{"formula": "Tl2SnCl6 (thallium hexachlorostannate)", "sg": "Fm-3m", "case": "hole-type charge carriers", "xc": "r2SCAN+SOC", "300 K Seebeck coefficient when doped to 1e+18 carriers per cubic centimeter [μV K⁻¹]": 742, "300 K Seebeck coefficient when doped to 1e+19 carriers per cubic centimeter [μV K⁻¹]": 544, "300 K Seebeck coefficient when doped to 1e+20 carriers per cubic centimeter [μV K⁻¹]": 347, "300 K Seebeck coefficient when doped to 1e+21 carriers per cubic centimeter [μV K⁻¹]": 157}
{"formula": "BaPt(SO4)2", "sg": "C2/m", "case": "electron carriers", "xc": "r2SCAN+SOC", "300 K Seebeck coefficient when doped to 1e+18 carriers per cubic centimeter [μV K⁻¹]": -733, "300 K Seebeck coefficient when doped to 1e+19 carriers per cubic centimeter [μV K⁻¹]": -534, "300 K Seebeck coefficient when doped to 1e+20 carriers per cubic centimeter [μV K⁻¹]": -335, "300 K Seebeck coefficient when doped to 1e+21 carriers per cubic centimeter [μV K⁻¹]": -125}
{"formula": "anti-Ruddlesden–Popper Ba4As2O", "sg": "I4/mmm", "case": "hole-type charge carriers", "xc": "HSE06+SOC", "300 K Seebeck coefficient when doped to 1e+18 carriers per cubic centimeter [μV K⁻¹]": 395, "300 K Seebeck coefficient when doped to 1e+19 carriers per cubic centimeter [μV K⁻¹]": 207, "300 K Seebeck coefficient when doped to 1e+20 carriers per cubic centimeter [μV K⁻¹]": 76, "300 K Seebeck coefficient when doped to 1e+21 carriers per cubic centimeter [μV K⁻¹]": 55}
{"formula": "antiperovskite Ca3BiN", "sg": "Pm-3m", "case": "electrons", "xc": "HSE06+SOC", "300 K Seebeck coefficient when doped to 1e+18 carriers per cubic centimeter [μV K⁻¹]": -396, "300 K Seebeck coefficient when doped to 1e+19 carriers per cubic centimeter [μV K⁻¹]": -208, "300 K Seebeck coefficient when doped to 1e+20 carriers per cubic centimeter [μV K⁻¹]": -72}
{"formula": "Mg2SeS", "sg": "P-4m2", "case": "electrons", "xc": "HSE06+SOC", "300 K Seebeck coefficient when doped to 1e+18 carriers per cubic centimeter [μV K⁻¹]": -319, "300 K Seebeck coefficient when doped to 1e+19 carriers per cubic centimeter [μV K⁻¹]": -140, "300 K Seebeck coefficient when doped to 1e+20 carriers per cubic centimeter [μV K⁻¹]": -38}
{"formula": "beta′-arsenic telluride", "case": "electron carriers", "xc": "hybrid DFT (HSE06)", "300 K Seebeck coefficient when doped to 1e+18 carriers per cubic centimeter [μV K⁻¹]": -377, "300 K Seebeck coefficient when doped to 1e+19 carriers per cubic centimeter [μV K⁻¹]": -205, "300 K Seebeck coefficient when doped to 1e+20 carriers per cubic centimeter [μV K⁻¹]": -106, "300 K Seebeck coefficient when doped to 1e+21 carriers per cubic centimeter [μV K⁻¹]": -35}
{"formula": "Sr3P3N7", "sg": "P2/c", "case": "electron carriers", "xc": "HSE06+SOC", "300 K Seebeck coefficient when doped to 1e+18 carriers per cubic centimeter [μV K⁻¹]": -621, "300 K Seebeck coefficient when doped to 1e+19 carriers per cubic centimeter [μV K⁻¹]": -425, "300 K Seebeck coefficient when doped to 1e+20 carriers per cubic centimeter [μV K⁻¹]": -246, "300 K Seebeck coefficient when doped to 1e+21 carriers per cubic centimeter [μV K⁻¹]": -101}
{"formula": "Ba2MgGa2P4", "sg": "C2/m", "case": "hole-type charge carriers", "xc": "r2SCAN+SOC", "remark": "The undoped crystal's own electrons and holes change the coefficient by 10 μV/K or more up to 10¹⁹ per cm³ at 600 K and up to 10²⁰ at 900 K, and the second set's often at heavier doping and lower temperature too. Those values, of which some even have their sign reversed, hang on the gap, and on giving electrons and holes the same relaxation time. r2SCAN usually makes a gap too narrow. HSE06 gives these bands a gap of 0.91 eV", "300 K Seebeck coefficient when doped to 1e+18 carriers per cubic centimeter [μV K⁻¹]": 619, "300 K Seebeck coefficient when doped to 1e+19 carriers per cubic centimeter [μV K⁻¹]": 421, "300 K Seebeck coefficient when doped to 1e+20 carriers per cubic centimeter [μV K⁻¹]": 226, "300 K Seebeck coefficient when doped to 1e+21 carriers per cubic centimeter [μV K⁻¹]": 59}
{"formula": "LiTcO4·3H2O", "sg": "P6_3mc", "case": "hole-type charge carriers", "xc": "r2SCAN+SOC", "remark": "The holes are so heavy that they may hop rather than move in bands, which the calculation assumes", "300 K Seebeck coefficient when doped to 1e+18 carriers per cubic centimeter [μV K⁻¹]": 766, "300 K Seebeck coefficient when doped to 1e+19 carriers per cubic centimeter [μV K⁻¹]": 568, "300 K Seebeck coefficient when doped to 1e+20 carriers per cubic centimeter [μV K⁻¹]": 371, "300 K Seebeck coefficient when doped to 1e+21 carriers per cubic centimeter [μV K⁻¹]": 189}
{"formula": "YSc(BO3)2", "sg": "R-3", "case": "electron carriers", "xc": "HSE06+SOC", "300 K Seebeck coefficient when doped to 1e+18 carriers per cubic centimeter [μV K⁻¹]": -641, "300 K Seebeck coefficient when doped to 1e+19 carriers per cubic centimeter [μV K⁻¹]": -443, "300 K Seebeck coefficient when doped to 1e+20 carriers per cubic centimeter [μV K⁻¹]": -250, "300 K Seebeck coefficient when doped to 1e+21 carriers per cubic centimeter [μV K⁻¹]": -92}
{"formula": "HfZrTiPd4As4", "sg": "Pm", "case": "electrons", "xc": "HSE06+SOC", "300 K Seebeck coefficient when doped to 1e+18 carriers per cubic centimeter [μV K⁻¹]": 3, "300 K Seebeck coefficient when doped to 1e+19 carriers per cubic centimeter [μV K⁻¹]": 2, "300 K Seebeck coefficient when doped to 1e+20 carriers per cubic centimeter [μV K⁻¹]": -3, "300 K Seebeck coefficient when doped to 1e+21 carriers per cubic centimeter [μV K⁻¹]": -27}
{"formula": "ZrTi2N4", "sg": "Cmcm", "case": "hole-type charge carriers", "xc": "HSE06+SOC", "300 K Seebeck coefficient when doped to 1e+18 carriers per cubic centimeter [μV K⁻¹]": -3, "300 K Seebeck coefficient when doped to 1e+19 carriers per cubic centimeter [μV K⁻¹]": -2, "300 K Seebeck coefficient when doped to 1e+20 carriers per cubic centimeter [μV K⁻¹]": 12, "300 K Seebeck coefficient when doped to 1e+21 carriers per cubic centimeter [μV K⁻¹]": 28}
{"formula": "BaAg2SiSe4", "sg": "I-42m", "case": "electron carriers", "xc": "HSE06+SOC", "300 K Seebeck coefficient when doped to 1e+18 carriers per cubic centimeter [μV K⁻¹]": -282, "300 K Seebeck coefficient when doped to 1e+19 carriers per cubic centimeter [μV K⁻¹]": -112, "300 K Seebeck coefficient when doped to 1e+20 carriers per cubic centimeter [μV K⁻¹]": -30}
{"formula": "MgSnF4", "sg": "P-1", "case": "electrons", "xc": "r2SCAN+SOC", "300 K Seebeck coefficient when doped to 1e+18 carriers per cubic centimeter [μV K⁻¹]": -665, "300 K Seebeck coefficient when doped to 1e+19 carriers per cubic centimeter [μV K⁻¹]": -467, "300 K Seebeck coefficient when doped to 1e+20 carriers per cubic centimeter [μV K⁻¹]": -275, "300 K Seebeck coefficient when doped to 1e+21 carriers per cubic centimeter [μV K⁻¹]": -109}
{"formula": "Ba3SrS4", "sg": "Cmmm", "case": "electrons", "xc": "HSE06+SOC", "300 K Seebeck coefficient when doped to 1e+18 carriers per cubic centimeter [μV K⁻¹]": -496, "300 K Seebeck coefficient when doped to 1e+19 carriers per cubic centimeter [μV K⁻¹]": -302, "300 K Seebeck coefficient when doped to 1e+20 carriers per cubic centimeter [μV K⁻¹]": -128, "300 K Seebeck coefficient when doped to 1e+21 carriers per cubic centimeter [μV K⁻¹]": -33}
{"formula": "Rb2CaH4", "sg": "I4/mmm", "case": "holes", "xc": "HSE06+SOC", "300 K Seebeck coefficient when doped to 1e+18 carriers per cubic centimeter [μV K⁻¹]": 713, "300 K Seebeck coefficient when doped to 1e+19 carriers per cubic centimeter [μV K⁻¹]": 515, "300 K Seebeck coefficient when doped to 1e+20 carriers per cubic centimeter [μV K⁻¹]": 317, "300 K Seebeck coefficient when doped to 1e+21 carriers per cubic centimeter [μV K⁻¹]": 124}